With isotropic Eliashberg theory in PBEsol, we obtain for HfNb4Ta (P2/m) a superconducting Tc within the isotropic approximation to Eliashberg theory of 11.6 K.
Calculations on B2F7K (C2) with r2SCAN+rVV10 yield a ΔEf of -3.14 eV atom⁻¹.
With r2SCAN+D4, we obtain for ScOF (Pmmn) a net magnetization of 0.00 μB per atom.
Calculations on As8O11 (P1) with an independent-particle absorption spectrum (r2SCAN, shifted to G0W0's gap) yield a 230 nm birefringence of 0.189, a n(230 nm) of 2.27 and a calculated absorption onset offset E_onset − Eg of 0.03 eV.
Calculations on Ba2O6Sc2Sr (I4/mmm) with r2SCAN yield an ε_inf of 3.95, a wavenumber of the lowest optical phonon at the Γ point of 69 cm-1, a highest Γ-point phonon frequency including LO–TO splitting of 662 cm-1 and a mean polar phonon frequency of 163 cm-1.
With r2SCAN, we obtain for CrH3Ti (P4/nmm) a calculated density of 4.44 g cm⁻³, a formation energy ΔEcp relative to the most competing phases of 39 meV/atom, an atomization energy per atom of 3.33 eV atom⁻¹ and a DOS at the Fermi level of 0.24 per eV per atom.
Calculations on CaHg6Zr (Fm-3m) with anisotropic Eliashberg theory in PBEsol yield a Tc (aniso. Eliashberg) of 1.9 K.
With r2SCAN, we obtain for Cu2Al3 (P-3m1) a ρ(300 K) for 8 nm × 8 nm wire from r2SCAN of 24.2 micro-ohm cm.
With HSE06, we obtain for Ag3ITe (Pc) a calculated smallest direct gap of 1.50 eV.
With r2SCAN, we obtain for MnGa4 (Im-3m) a cell volume per atom of 17.3 Å^3/atom.
Calculations on P4S5 (P21/m) with r2SCAN+rVV10 yield a net magnetization of 0.00 μB per atom.
With r2SCAN+rVV10, we obtain for Bi2BrS4Y (C2/m) a static εr of 43.7.
With r2SCAN, we obtain for H3MgRb (Pm-3m) a band gap temperature coefficient near 300 K at fixed lattice (r2SCAN phonons) of -0.180 meV/K.
With vdW-DF-cx, we obtain for Br2Ge2Te (R-3m) a ΔEf of -0.35 eV atom⁻¹.
Calculations on DyPdBi (F-43m) with r2SCAN yield a ΔEf of -1.06 eV atom⁻¹.
Calculations on Lu5N5Zn2 (I4/mmm) with r2SCAN+rVV10, from the optical spectrum yield a Drude plasma frequency of 3.48 eV.
With r2SCAN, we obtain for B2 FeTi a solar absorptance of a flat surface of 44 %, a localized surface plasmon resonance quality factor −ε1/ε2 at 633 nm of 0.00, a reflectance (633 nm) of 59 %, a visible light transmission (VLT) at 10 nm film thickness of 10 %, a reflectance difference between polarizations at 633 nm of 0 points and a ⟨ε2^inter⟩ (λ = 800–2500 nm) of 17.7.
Calculations on MgCuAs (Pnma) with r2SCAN yield a net magnetization of 0.00 μB per atom.
Calculations on CaLi2O4Si (Pmc21) with r2SCAN yield a lowest principal piezoelectric d coefficient (E ∥ polar axis) of -4.9 pC/N, a largest shear piezoelectric strain constant of 23.3 pC/N and a max. thickness-shear k² of 12.8 %.
With r2SCAN, we obtain for Cs2LiO4V (Cmc21) a ΔEf of -2.45 eV atom⁻¹.
With r2SCAN, we obtain for Au2CdCs2 (Immm) a calculated density of 7.54 g cm⁻³, a formation energy ΔEcp relative to the most competing phases of 67 meV/atom, an atomization energy per atom of 2.10 eV atom⁻¹ and a DOS at the Fermi level of 0.49 per eV per atom.
With r2SCAN+rVV10, we obtain for O13S4Sr (C2/c) (remark: without LO-TO splitting) a highest-frequency Γ mode without LO–TO splitting of 1403 cm-1.
Calculations on baddeleyite-type O2Ti (P21/c) (gap: G0W0, wavelength: 315, thickness: 500) with an independent-particle absorption spectrum (r2SCAN, shifted to G0W0's gap) yield an Abbe number Vd of 19.3.
Calculations on Zn2InSi2As5 (C2221) with r2SCAN+rVV10 yield a net magnetization of 0.00 μB per atom.
With rev-vdW-DF2, we obtain for I8PdPt (Pmmm) a ΔEf of -0.10 eV atom⁻¹.
Calculations on cubic O3SrTh with r2SCAN+rVV10 yield a ΔEf of -3.40 eV atom⁻¹.
With HSE06, we obtain for H2Si (Cmcm) a calculated band-gap energy of 3.92 eV.
Calculations on PbWO4 (P2/c) with the Bethe-Salpeter equation (on r2SCAN's bands) yield a S1 exciton binding energy (BSE) of 0.319 eV, an E(first bright exciton) − E(S1) of 0.000 meV and a total oscillator strength per unit volume of the lowest-energy bright exciton of 0.46 per nm³.
With HSE06, we obtain for F8Hg2LiTa (C2/c) a ΔEf of -2.66 eV atom⁻¹.
Calculations on GaGeRe (I4mm) with r2SCAN yield a net magnetization of 0.00 μB per atom.
With Boltzmann equation in PET-MAD, on a structure that the potential relaxed and DFT didn't, we obtain for BaGa2Te4 (Cccm) (temperature: 300) a mean phonon thermal conductivity κph at 300 K from the Peierls-Boltzmann equation with a learned interatomic potential of 1.57 W/m-K, a maximum directional lattice thermal conductivity κ_lat at T = 300 K (BTE with MLIP force constants) of 2.31 W/m-K, a lattice thermal conductivity along the least conductive direction at 300 K (BTE, machine-learned potential) of 1.11 W/m-K, a κph anisotropy ratio (max/min, 300 K, MLFF + BTE) of 2.08, an isotopically pure mean κL at 300 K (MLIP, BTE) of 1.59 W/m-K and an average fractional linewidth Γ/ω at T = 300 K from the phonon BTE with an ML potential of 1.5 %.
With r2SCAN, we obtain for B2O3 (Cmcm) a net magnetization of 0.00 μB per atom.